Calculated properties

compound  symmetry  experiment  functional  remark  result
Al1 As4 B3  P-43m, cubic  -  DFT (PBE)  doubtful  mean electronic relative permittivity 11.02; long-wavelength refractive index (mean over directions) 3.319
KNa2N9  C2/m  -  DFT (PBEsol)  -  mean electronic relative permittivity 2.335; long-wavelength refractive index (mean over directions) 1.528
K2AgBi  Cmcm  -  DFT (PBE)  doubtful  mean electronic relative permittivity 8.835; long-wavelength refractive index (mean over directions) 2.972
Al1 Lu1 O3  R-3c, rhombohedral  Al1 Lu1 O3 (Pnma): refractive index = 1.94 (single crystal, at 365 nm, Ce-activated)  DFT (PBEsol)  -  mean electronic relative permittivity 4.111; long-wavelength refractive index (mean over directions) 2.027; birefringence (extraordinary less ordinary index) -0.045
Mg4 S1 Se2 Te1  I-42m, tetragonal  -  DFT (PBEsol)  -  mean electronic relative permittivity 4.890; long-wavelength refractive index (mean over directions) 2.211; birefringence (extraordinary less ordinary index) 0.007
Al3 As4 Ga1  Amm2, orthorhombic  Al0.75Ga0.25As (alloy, F-43m): refractive index = 3.027 (film, at 1550 nm, m-line grating coupling)  DFT (PBEsol)  doubtful  mean electronic relative permittivity 10.61; long-wavelength refractive index (mean over directions) 3.257
sulvanite-type Cu₃TaSe₄  P-43m, cubic  -  DFT (PBE)  -  mean electronic relative permittivity 6.836; long-wavelength refractive index (mean over directions) 2.615; birefringence (extraordinary less ordinary index) 0.000
Ba2 O6 Ti1 Zr1  Fm-3m, cubic  -  DFT (PBEsol)  -  mean electronic relative permittivity 5.681; long-wavelength refractive index (mean over directions) 2.384; birefringence (extraordinary less ordinary index) 0.000
CaAlBSnO6  R3  -  DFT (PBEsol)  -  mean electronic relative permittivity 3.438; long-wavelength refractive index (mean over directions) 1.854; birefringence (extraordinary less ordinary index) -0.150
cubic perovskite BaTiO₃  -  refractive index = 2.4 (cubic perovskite, single crystal); BaTiO3 (P4mm): electronic permittivity = 5.4, size of the birefringence = 0.07 (single crystal)  DFT (PBE)  -  mean electronic relative permittivity 6.779; long-wavelength refractive index (mean over directions) 2.604; birefringence (extraordinary less ordinary index) 0.000
CaRbF3  Pm-3m  -  DFT (PBE)  -  mean electronic relative permittivity 2.119; long-wavelength refractive index (mean over directions) 1.456; birefringence (extraordinary less ordinary index) 0.000
O3 Pb1 Zr1  P4mm, tetragonal  O3 Pb1 Zr1 (Pbam): electronic permittivity = 4.8, refractive index = 2.2 (at 589 nm, greatest principal value)  DFT (PBE)  -  mean electronic relative permittivity 6.020; long-wavelength refractive index (mean over directions) 2.454; birefringence (extraordinary less ordinary index) -0.074